Computed values

β-trilithium antimonide
functional: DFT-r2SCAN
remark: the crystal is unstable
upper limit of the electrochemical stability window vs. Li: 0.93 V

Li2ThO3 (space group C2/c)
functional: DFT-r2SCAN
remark: the crystal is unstable
upper limit of the electrochemical stability window vs. Li: 1.77 V
reduction potential vs. Li: 0.11 V

wurtzite lithium bromide
functional: DFT-r2SCAN
upper limit of the electrochemical stability window vs. Li: 3.49 V
reduction potential vs. Li: 0.00 V
Li capacity of the first oxidation step: 309 mAh/g
Q_red (first step, Li uptake): 0 mAh/g